Calculated properties

crystal; system; theory; remark; result
thermal ALD cycle for NiAl on the Al-terminated (100) face of NiAl (first half-cycle Ni(C3H5)Cp, second half-cycle Al(C2H5)3); doses: 10 Pa for 2 s then 100 Pa for 10 s, with 5 s purges; a mean-field microkinetic model on rev-vdW-DF2 (worse than guessing on published processes); "this model missed its lab check; growth from the precursor alone may be false; the precursor already loosens a ligand as it lands; the model has no sink for the precursor's carbon, so any that stays limits growth; by-products leave only because the model's crowding weakens their binding; the cycles deposit an excess of the co-reactant's metal, off the film's composition, with solid C favoured; the amount may depend on the film's assumed reach; the co-reactant alone keeps depositing its own metal; the cycles swing, perhaps falsely, and their mean is taken"; "net number of Al atoms deposited per unit area per cycle at 400 °C 4000 atoms/nm²; net number of Ni atoms deposited per unit area per cycle at 400 °C 4.1 atoms/nm²"
Ni(tmeda)Cl2/purge/AlH(CH3)2/purge thermal ALD process for Ni2Al3 on Ni2Al3(10-11) (Al termination); doses: 10 Pa for 2 s then 100 Pa for 10 s, with 5 s purges, tmeda: tetramethylethylenediamine; a mean-field microkinetic model on r2SCAN+rVV10//rev-vdW-DF2 (worse than guessing on published processes); "this model missed its lab check; the precursor already loosens a ligand as it lands; the model has no sink for the precursor's carbon, so any that stays limits growth; the precursor may be bound too weakly, as this method favours another spin; the cycles deposit an excess of the co-reactant's metal, off the film's composition, with solid C favoured; the co-reactant alone keeps depositing its own metal"; "net number of Al atoms deposited per unit area per cycle at 300 °C 130000 atoms/nm²; net number of Ni atoms deposited per unit area per cycle at 300 °C 0.32 atoms/nm²; net number of Al atoms deposited per unit area per cycle at 400 °C 1.8e+06 atoms/nm²; net number of Ni atoms deposited per unit area per cycle at 400 °C 1.7 atoms/nm²"
thermal ALD of CuAl on Al/Cu-terminated η2-CuAl(001) (axes b < c < a) from Cu(dmap)2, then Al(N(CH3)2)3, then H2; doses: 10 Pa for 2 s then 100 Pa for 10 s then 100 Pa for 10 s, with 5 s purges, dmap: 1-dimethylamino-2-propoxide; a mean-field microkinetic model on optB88-vdW//rev-vdW-DF2 (worse than guessing on published processes); "this model missed its lab check; growth from the precursor alone may be false; the precursor already loosens a ligand as it lands; the model has no sink for the precursor's carbon, so any that stays limits growth; saturation is unsure, as dense layers rebuild the surface; unlimited, CVD-like growth from an endless supply of gas, off the film's composition, with solid C favoured; the amount may depend on the film's assumed reach; the co-reactant alone keeps depositing its own metal; not yet steady"; "net number of Al atoms deposited per unit area per cycle at 300 °C 18000 atoms/nm²; net number of Cu atoms deposited per unit area per cycle at 300 °C 22 atoms/nm²"
ZrBr4/Al(CH3)3 thermal ALD of ZrAl3 on Al-terminated D023-ZrAl3(110); doses: 10 Pa for 2 s then 100 Pa for 10 s, with 5 s purges; a mean-field microkinetic model on optB88-vdW//rev-vdW-DF2 (worse than guessing on published processes); "this model missed its lab check; saturation is unsure, as dense layers rebuild the surface; the cycles deposit an excess of the co-reactant's metal, with solid C favoured; the co-reactant alone keeps depositing its own metal"; "net number of Al atoms deposited per unit area per cycle at 400 °C 3.1 atoms/nm²; net number of Zr atoms deposited per unit area per cycle at 400 °C 0.00 atoms/nm²"